DFT results

Formula, System, Functional, ²⁷Al nuclear quadrupole coupling constant (NQCC) [MHz], N↑ − N↓ in the atom's Voronoi cell [electrons]
sapphire (Al2O3), "complex of carbon on the oxygen site and chlorine on the oxygen site, charge 0, spin 1/2, about C1 symmetry, nucleus: Al with 5 O at 1.84 to 2.22 Å and 1 C at 1.97 Å, 1.97 Å from the atom with the most spin", DD-PBE0 on HSE06 geometries, -12.3, 0.020